Computed values

compound & case & functional & remark & decadic logarithm of the rate coefficient in s⁻¹ for reaction out of the adsorbed state at 400 °C \\
\hline
amorphous HfO2 with 6.7 OH per nm² & reaction O-H* + MoCl5 → O-MoCl4* + HCl at a full inhibitor layer of trimethoxy(propyl)silane (bound by Si(nPr)(OMe)3 + H* → SiC5H13O2* + CH4O; 2.5 per nm²), 1.19 nm² cell, gas at 10 Pa & transition-state theory on optB88-vdW//r2SCAN+rVV10 & not checked against measurements; from a constrained structure, not a true saddle; one patch of a glass that a learned potential made; the true top may be higher; with estimated vibrations & -3.2 \\